Simulation summary

formula & case & theory & remark & log10 of the rate constant of crossing the barrier in s⁻¹ (400 °C) & log10 of the rate constant of crossing the barrier in s⁻¹ (600 °C) & log10 of the rate constant of crossing the barrier in s⁻¹ (800 °C) & log10 of the rate constant of crossing the barrier in s⁻¹ (1000 °C) \\
\hline
otherwise clean Si(001)-(2×1) with rebonded SB step edges & reaction SiH2Cl* → SiH2* + Cl* (decomposition of an adsorbed fragment; the group's Cl moves to a surface Si atom that is three or more bonds from its site, and its Si atom bonds to a surface Si atom that is bonded to its site) at two neighbouring rebonded atoms at a step's foot (Si-SiH2Cl and Si-Cl), 4.73 nm² cell & transition-state theory on r2SCAN+rVV10 & this method missed its lab check on barriers; a bare dimer is flat rather than buckled in some state; its electronic state is in doubt; the steps were kept buckled, though a level form with spins is lower in some methods & 6.4 & 7.9 & 8.9 & 9.5 \\